## pristine Cu(111), ordered monolayer of the phosphonic acid C6H7O3P (R-PO(OH)2 → RPO3* + H2, R = phenyl)
r2SCAN+rVV10 on rev-vdW-DF2 geometries results
remark: this kind of calculation missed its lab check; at one density or more, includes a rearrangement of the surface; at one density or more, without spin, though the layer may be magnetic
surface coverage that minimizes the energy per molecule (out of 3.64, 4.55 and 5.21): 4.55 molecules/nm²

## amorphous-phase Al₃O₃N, one H2 molecule, at one cell's lowest site, centred 2.54 Å from the nearest atom of the undisturbed glass, closest contact H to O 2.24 Å, at rest
r2SCAN+rVV10 results
remark: a learned potential made the glass; for the intact gas, which may also react with the glass
net AIM charge on the molecule: -0.01 e
bond length r of the molecule: 0.749 Å
maximum displacement d_max of any glass atom: 0.09 Å
glass strain energy: 0.03 eV

## rhombohedral LaAlO3 [R-3c], N on O's site next to a vacancy of La, charge +2, C1 symmetry
RPBE at r2SCAN's lattice results
remark: the structure may be metastable in r2SCAN; further local modes may be missing
⟨d(N–O)⟩ over 2 O neighbors of the defect N: 1.307 Å

## amorphous In-Ga-Zn oxide (In:Ga:Zn = 4:2:3), O atom (bonded to 2 In and 1 Ga; 3.41 Å from the defect) at an O vacancy holding one H (charge +1; as H on metal; the missing O was bonded to 3 In; nearest metals In at 2.0 Å, In at 2.5 Å, Zn at 2.8 Å, In at 2.9 Å and In at 3.3 Å)
DFT (r2SCAN) results
remark: not checked against measurements; a learned potential made the glass; without the cell's charged background, about 0.2 eV higher per unit of positive charge; with the core hole its sign may differ
initial-state oxygen 1s core-electron binding energy minus its mean value in the film without defects: 0.15 eV
O 1s binding energy shift without final-state effects, relative to the same atom in the absence of the defect: 0.03 eV

## diamond (carbon), substitutional Cu (Cu(C)), charge -1, spin 1, about C2v symmetry, nucleus: C with 4 C at 1.53 to 1.55 Å, 3.86 Å from the atom with the most spin, mean of 4 alike
PBEsol on HSE06 geometries results
¹³C Fermi contact term a: 8.50 MHz
anisotropic ¹³C HFC A_aniso (A∥ = A_iso + 2A_aniso): 1.16 MHz
local spin population from Voronoi analysis: 0.017 electrons

## interstitial H near the interface of HfO2/SiO2 on Si0.75Ge0.25(001) strained to Si, 6.6 Å into the Si0.75Ge0.25 from interface 4, the lower (001) face of Si0.75Ge0.25 against SiO2, bonded to 2 Si at charge +1, bonded to 1 Si at charge -1
DFT (r2SCAN) results
remark: one site in one model; shallow levels aren't counted
thermodynamically stable charge state for EF at the Si₀.₇₅Ge₀.₂₅ valence band maximum: 1 e
thermodynamically stable charge state at EF = E_CBM in Si₀.₇₅Ge₀.₂₅: -1 e

## Langmuir–Hinshelwood reaction of NH₃* with Br* yielding NH₂* and HBr* on N-terminated epsilon-TaN(101̄1)
optB88-vdW//rev-vdW-DF2 results
remark: not checked against measurements
reaction energy relative to isolated adsorbed species, without coadsorbate interactions: 1.50 eV

## diamond cubic silicon [Fd3̄m, No. 227], Zn–Al defect pair (Zn(Si)–Al(Si)), charge 0, spin 1/2, about Cs symmetry, nucleus: Si with 3 Si at 2.34 to 2.37 Å and 1 Al at 2.41 Å, 4.52 Å from the atom with the most spin, mean of 2 alike
hybrid DFT (HSE06) results
remark: the cell is far too small for this state
local spin population from Voronoi analysis: 0.022 electrons
local s-channel spin population (PAW-sphere projection): 0.001 electrons
site-projected net spin of p character (PAW sphere): 0.011 electrons

## adsorbed AlH(CH₃)₂Cl on Al-terminated Al₃Ta(110)
rev-vdW-DF2 results
remark: this method missed its lab check
E_f (vs. Al(s), CH₄(g), HCl(g), H₂(g)): -1.36 eV

## tetragonal titanium hydride, r2SCAN structure
LAK results
a-axis ρ₀λ figure of merit in the constant-mean-free-path approximation: 15.9 ×10⁻¹⁶ Ω m²
product of bulk resistivity and electron mean free path for current along c, with constant mean free path: 14.4 ×10⁻¹⁶ Ω m²
resistivity scaling figure of merit ρλ (constant-λ approximation, from orientation-averaged σ): 15.4 ×10⁻¹⁶ Ω m²

## adsorbate-free (111) surface of CoSi₂ with Si/Co/Si as its top three atomic layers, surface Co atom (bonded to 7 Si, and to C of the adsorbate; 0.5 Å below the adsorbate-free surface's top heavy atom) beside reacted hexafluorobutadiene (split into C4F5 (on Co and Si) and F (on Si)), coverage 0.91 per nm²
r2SCAN on r2SCAN+rVV10 geometries results
remark: other products may be lower
initial-state Bader charge of Co (no core hole): -0.84 e
Bader charge on core-ionised Co, counting the hole's positive charge: -0.63 e

## H-terminated 4H-SiC(0001) (one H per surface Si), surface C atom (bonded to 3 Si, and to O of the adsorbate; 0.5 Å below the adsorbate-free surface's top heavy atom) beside adsorbed atomic O, coverage 1.02 per nm²
r2SCAN on r2SCAN+rVV10 geometries results
remark: at best metastable, as a reacted form is lower; a bond of the surface opens
initial-state Bader charge of C (no core hole): -1.54 e
Bader charge on core-ionised C, counting the hole's positive charge: -1.47 e

## organosilicate glass (SiCOH) with CH3/Si = 1 (Si₂₂C₂₂O₃₃H₆₆ model), reaction Si-O + H2 → Si-H + H-O of one molecule with one Si-O bond, at one 1.63 Å bond picked for a low product, with the attacked Si bonded to 3 O and 1 C, and the leaving O to 2 Si at an angle of 135° to the bond
r2SCAN+rVV10 results
remark: not checked against measurements; the glass is a bond-switching model
energy of the pre-reaction complex relative to the gas-phase molecule and the bare glass: 0.25 eV

## electron-induced heterolytic dissociation AlCl₂(NH₃) → AlCl₂⁻ + NH₃⁺ in the gas phase
r2SCAN-D4//ωB97X-D3(BJ) results
remark: not checked against measurements
thermochemical onset at 0 K: 9.05 eV

## ordered GeSe₀.₇₅S₀.₂₅ [P1̄, No. 2], C substituting for Se (C(Se)), an ordered alloy, on the 2i site with 3 Ge neighbours at a mean 2.57 Å
r2SCAN+rVV10 results
Bader charge of the C atom in charge state 0: -1.31 e
Bader charge of the C atom in charge state -1: -1.46 e
Bader charge of the C atom in charge state -2: -1.52 e

## hcp titanium, substitutional Cr (Cr(Ti))
DFT (r2SCAN) results
remark: the same calculation in PBEsol missed its lab check
trace of the relaxation volume tensor: -1.8 Å³
dE_f/dε for biaxial strain in the (001) plane, tension positive: 12 meV/%
dE_f/dε (uniaxial stress ∥ [100], tensile ε > 0): 4 meV/%

## amorphous-phase SiO₂, reaction Si-O + NH3 → Si-NH2 + H-O of one molecule with one Si-O bond, at one 1.61 Å bond picked as typical, with the attacked Si bonded to 4 O, and the leaving O to 2 Si at an angle of 158° to the bond, with the molecule beside it, before it reacts
r2SCAN+rVV10 results
remark: a learned potential made the glass; other bonds change too
distance between the attacked Si and the leaving O: 1.61 Å
internuclear distance r between the attacked silicon and the nitrogen of the attacking molecule: 3.77 Å
d(N_molecule–H_transferred): 1.02 Å
O(leaving)–H(transferred) distance: 2.84 Å

## gaseous SnCl2, name: tin dichloride
B2GP-PLYP-D3(BJ)//ωB97X-D3(BJ) results
remark: not checked against measurements
first vertical ionization energy: 10.20 eV
first adiabatic ionization energy: 9.97 eV
vertical electron affinity: 1.32 eV
adiabatic EA: 1.56 eV
anion vertical electron detachment energy (VEDE): 1.69 eV

## bare Ru(0001) surface, tricarbonyl(1,3-cyclohexadiene)ruthenium adsorbed on a full inhibitor layer of pyridine (bound by pyridine → pyridine*; 2.5 per nm²), less one molecule per cell,, 1.57 nm² cell, gas at 10 Pa
transition-state theory on optB88-vdW//r2SCAN+rVV10 results
remark: not checked against measurements; with estimated vibrations
log10 of the equilibrium site occupancy (fraction of sites) by the intact molecule at 250 °C, neglecting reactions: 0.0

## bare monoclinic HfO2(-111), ligand transfer O* + BF3 → O-BF2* + F*, which hands F to a top Hf atom (originally bonded to 6 O), 1.31 nm² cell
rev-vdW-DF2//r2SCAN+rVV10 results
remark: not checked against measurements; a higher saddle may lie on the way; the saddle covers only a later part of the step
forward activation barrier starting from the adsorbed reactant: 0.38 eV
apparent activation barrier relative to the separated reactants: -1.76 eV

## O-vacancy defect near the interface of an amorphous SiO₂ film on amorphous InGaZnO₄, 6.3 Å into the amorphous InGaZnO4 from interface 2, total charge 0, reaction: the O vacancy + H2 → 2 H on its cations
HISS results
remark: one path at one site in one model; an end point may not be fully relaxed; more than one step, with one saddle converged; the products have a lower arrangement; not checked against measurements
back-reaction barrier, Eb,rev: 1.09 eV

## amorphous Si₃N₄ with surface densities of 4.3 NH₂ and 4.3 NH per nm², reaction [CHO2]* + MoCl5 → Cl* + [CHO2]MoCl4 at a full inhibitor layer of HCOOH (bound by HCOOH + NH2* → CHO2* + NH3; 4.3 per nm²), less one molecule per cell,, 1.16 nm² cell
r2SCAN+rVV10 results
remark: not checked against measurements; its edge-sharing tetrahedra may be unusually reactive; one patch of a glass that a learned potential made; the slab has a lower form
reaction energy to the adsorbed products, relative to the separated reactants: -0.16 eV

## the gas-phase protolysis NbF5 + (CH3)2NNH2 → Nb(CH3N(CH3)NH)F4 + HF
ωB97M-V//ωB97X-D3(BJ) results
remark: this method missed its lab check on activation energies; the saddle lies below the separated products
ΔH‡ (298 K, singlet path, vs. separated reactants): -2.5 kJ/mol

## amorphous InGaZnO₄ surface at a coverage of 6.9 OH per nm², surface Zn atom (bonded to 4 O; 1.1 Å below the adsorbate-free surface's top heavy atom) beside intact adsorbed TiCl4, coverage 0.86 per nm²
r2SCAN+rVV10 results
remark: one small patch, and a learned potential made the glass; the surface is metastable, as it has a lower form; a bond of the surface opens
minimum Zn–O bond length: 1.82 Å
max. Zn-O bond distance: 2.24 Å